Computed values

compound & space group & system & method & remark & result \\
\hline
Ba1 Mg1 Zn2 & R3m, rhombohedral & - & r2SCAN+SOC & - & electronic density of states near the Fermi level (within about 0.2 eV) 0.696 states/eV per atom; mean Fermi velocity ⟨vF⟩ 4.121 10⁵ m/s \\
Cd1 Sn5 Te6 & C2/m, monoclinic & +3% (001) biaxial strain & DFT-r2SCAN & - & cell volume per atom 32.5 A^3/atom \\
Sr3Fe2O4Cl2 & I4/mmm & - & DFT-HSE06 & doubtful: it includes the strain energy of another functional's geometry & formation energy -2.25 eV per atom \\
Cd2 Ga2 O5 & R3m, rhombohedral & shear strain of +3.6% between the [0001] and [11-20] directions & DFT-r2SCAN & - & E(ε) − E(0) 1.031 meV atom⁻¹; shear stress component 0.706 GPa \\